Computed values

According to LC-ωPBE, Ge dangling bond back-bonded to two Ge and one O near the HfO2/Ge(001) interface (0.4 Å into the Ge from interface 2, the lower (001) face of Ge against HfO2, total charge 0, reaction: Ge• + H2O → Ge-OH + H) (remark: one path at one site in one model; the start was held apart, and is no minimum; the released atom ends up bonded, not free; may include a change elsewhere in the stack; the path dips below its start; not checked against measurements) has a formation energy of the initial state from the neutral dangling bond and gas-phase H2O of 0.09 eV.